## La solute atom in the [001]-tilt Σ5 (310) symmetric grain boundary of bcc Mo, segregation site: most open Mo, boundary area per solute atom = 0.78 nm²
r²SCAN results
remark: this method missed its lab check
solute binding energy relative to a substitutional site in bulk Mo, negative if bound: -1.72 eV